First-principles data

Formula  Case  Functional  Remark  Result
wet-etch step in which H₃PO₄ in water breaks the V-O bond of the V₂O₅ cluster model VO(OH)₂-OVO(OH)₂  with 3 extra explicit water molecules and 1 M etchant, route where the new group first attaches to the metal  r2SCAN-D4/SMD//B3LYP-D4  this method missed its lab check; the metal has fewer neighbors than in many solids, so may react far more easily than its film; the metal may hold too few waters; ωB97M-V's barriers on metals are below measured ones; forms with a further bridge, which can be much lower, were left out  Gibbs energy barrier at 25 °C (largest rise from the reactants or any minimum reached first) 51.9 kJ/mol; log10 of the Eyring rate per bond in s⁻¹ (25 °C, 1 mol/L of etchant) 3.7
the aqueous cleavage of the Ge-Ge bond of Ge(GeH3)(OH)2-GeH3 (a cluster model of germanium) by water (helped by F⁻)  3 further explicit waters, etchant at 1 mol/L, an alternative to the lowest path found, associative path  ωB97M-V/C-PCM//B3LYP-D4  this method missed its lab check; ωB97M-V's barriers for Ge and SiGe are far above those from measured etch rates  Gibbs energy barrier at 25 °C (largest rise from the reactants or any minimum reached first) 107.1 kJ/mol
H₃PO₄-assisted Si(OH)₃-NHSiH₃ + H2O reaction (aqueous Si–N cleavage, silicon nitride cluster model)  3 additional explicit water molecules, 1 M etchant, associative mechanism  r2SCAN-D4/SMD//B3LYP-D4  this method missed its lab check; ωB97M-V's Si-N barriers are far below those from measured etch rates  Gibbs energy barrier at 25 °C (largest rise from the reactants or any minimum reached first) 35.1 kJ/mol; log10 of the Eyring rate per bond in s⁻¹ (25 °C, 1 mol/L of etchant) 6.6
the aqueous cleavage of the Ga-O bond of Ga(OH)F(H2O)-OGa(OH)2(H2O) (a cluster model of Ga2O3) by H2O2 (keeping its O-O bond)  3 further explicit waters, etchant at 1 mol/L, a path on which the metal first binds the new group  r2SCAN-D4/SMD//B3LYP-D4  this method missed its lab check; the metal has fewer neighbors than in many solids, so may react far more easily than its film; the metal may hold too few waters; ωB97M-V's barriers on metals are below measured ones; forms with a further bridge, which can be much lower, were left out  Gibbs energy barrier at 25 °C (largest rise from the reactants or any minimum reached first) 43.3 kJ/mol; log10 of the Eyring rate per bond in s⁻¹ (25 °C, 1 mol/L of etchant) 5.2
acidic Zr–N hydrolysis of Zr(OH)₃-NH₂ (oxidized Zr nitride surface cluster) with H₃O⁺(aq)  hydrolytic pathway, 1 M etchant, 3 added explicit waters  r2SCAN-D4/SMD//B3LYP-D4  this method missed its lab check; the metal has fewer neighbors than in many solids, so may react far more easily than its film; the metal may hold too few waters; ωB97M-V's barriers on metals are below measured ones  Gibbs energy barrier at 25 °C (largest rise from the reactants or any minimum reached first) 49.0 kJ/mol; log10 of the Eyring rate per bond in s⁻¹ (25 °C, 1 mol/L of etchant) 4.2
the aqueous cleavage of the Si-C bond of Si(CH2SiH3)(OH)2-CH2SiH3 (a cluster model of SiC or SiCO) by F⁻  3 further explicit waters, etchant at 1 mol/L, associative path  PBE0-D3(BJ)/SMD//B3LYP-D4  this method missed its lab check  Gibbs energy barrier at 25 °C (largest rise from the reactants or any minimum reached first) 143.3 kJ/mol; log10 of the Eyring rate per bond in s⁻¹ (25 °C, 1 mol/L of etchant) -12.3
Si-H bond cleavage in SiH(SiH₃)₂-H (Si cluster model) by aqueous HCl  microsolvated by 3 additional H2O, c(preassociated etchant) = 1 mol/L, direct path without an adduct  DLPNO-CCSD(T)/CBS//B3LYP-D4 plus ωB97M-V/SMD solvation  this method missed its lab check  Gibbs energy barrier at 25 °C (largest rise from the reactants or any minimum reached first) 112.2 kJ/mol; log10 of the Eyring rate per bond in s⁻¹ (25 °C, 1 mol/L of preassociated etchant) -6.9
hydrolysis of the Si–O bond of Si(CH₃)(OH)₂-OSiH₃ (a low-k organosilicate cluster model) in aqueous solution  3 additional explicit water molecules, pure water, associative mechanism  DLPNO-CCSD(T)/CBS//B3LYP-D4 plus ωB97M-V/SMD solvation  this method missed its lab check  Gibbs energy barrier at 25 °C (largest rise from the reactants or any minimum reached first) 117.7 kJ/mol; log10 of the Eyring rate per bond in s⁻¹ (25 °C, in pure water) -7.8
F⁻-assisted aqueous reaction Si(NH₂)₂F-NHSiH₃ + H2O (Si–N cleavage, silicon nitride cluster model)  extra explicit waters: 3, etchant: 1 M, mechanism: associative, path: alternative to the lowest found  PBE0-D3(BJ)/SMD//B3LYP-D4  this method missed its lab check; ωB97M-V's Si-N barriers are far below those from measured etch rates  Gibbs energy barrier at 25 °C (largest rise from the reactants or any minimum reached first) 66.9 kJ/mol
neutral B–N bond hydrolysis in B(OH)₂–NHSiH₃ (SiBN cluster model) in water  3 additional explicit water molecules, pure water, associative mechanism  r2SCAN-D4/SMD//B3LYP-D4  this method missed its lab check  Gibbs energy barrier at 25 °C (largest rise from the reactants or any minimum reached first) 64.1 kJ/mol; log10 of the Eyring rate per bond in s⁻¹ (25 °C, in pure water) 1.6
the aqueous oxidation of the Si-Si bond of SiH(OSiH3)(SiH3)-SiH3 (a cluster model of silicon's native oxide) by HO2⁻  3 further explicit waters, etchant at 1 mol/L, multistep oxidation  r2SCAN-D4/SMD//B3LYP-D4  this method missed its lab check  Gibbs energy barrier at 25 °C (largest rise from the reactants or any minimum reached first) 26.9 kJ/mol; log10 of the Eyring rate per bond in s⁻¹ (25 °C, 1 mol/L of etchant) 8.1
the aqueous oxidation of the Ge-Si bond of GeH-Si at a corner of a ten-atom cage cut from silicon and capped with H, as on a (111) face, with Si elsewhere (a cluster model of SiGe) by H2O2  3 further explicit waters, etchant at 1 mol/L, an alternative to the lowest path found, one-step oxidation  PBE0-D3(BJ)/SMD//B3LYP-D4  this method missed its lab check; ωB97M-V's barriers for Ge and SiGe are far above those from measured etch rates  Gibbs energy barrier at 25 °C (largest rise from the reactants or any minimum reached first) 120.0 kJ/mol
Si(OH)₃-NHSiF₃ + H2O reaction in aqueous solution (Si–N cleavage, silicon nitride cluster model)  3 additional explicit water molecules, pure water, associative mechanism  LC-ωPBE-D3(BJ)/SMD//B3LYP-D4  this method missed its lab check; ωB97M-V's Si-N barriers are far below those from measured etch rates  Gibbs energy barrier at 25 °C (largest rise from the reactants or any minimum reached first) 85.3 kJ/mol; log10 of the Eyring rate per bond in s⁻¹ (25 °C, in pure water) -2.1
ethylenediamine-promoted Si–O bond hydrolysis of the SiO₂ cluster model Si(OH)₂F-OSiH₃ in water  extra explicit waters: 3, etchant: 1 M, mechanism: associative, path: alternative to the lowest found  ωB97M-V/SMD//B3LYP-D4  this method missed its lab check  Gibbs energy barrier at 25 °C (largest rise from the reactants or any minimum reached first) 49.7 kJ/mol
aqueous cleavage of the Ga-N bond of [Ga(OH)3-NH2]⁻ (a cluster model of GaN in an alkali) by F⁻  pathway other than the lowest located, new ligand first coordinates at the metal center, 3 additional waters treated explicitly, 1 molar etchant  DLPNO-CCSD(T)/CBS//B3LYP-D4 plus ωB97M-V/SMD solvation  this method missed its lab check; continuum solvation is poor at so high a charge; the metal has fewer neighbors than in many solids, so may react far more easily than its film; the metal may hold too few waters; ωB97M-V's barriers on metals are below measured ones  Gibbs energy barrier at 25 °C (largest rise from the reactants or any minimum reached first) 61.9 kJ/mol
the aqueous cleavage of the Si-Si bond of SiH3-SiH3 (a cluster model of silicon) by OH⁻  3 further explicit waters, etchant at 1 mol/L, associative path  LC-ωPBE-D3(BJ)/SMD//B3LYP-D4  this method missed its lab check  Gibbs energy barrier at 25 °C (largest rise from the reactants or any minimum reached first) 57.0 kJ/mol; log10 of the Eyring rate per bond in s⁻¹ (25 °C, 1 mol/L of etchant) 2.8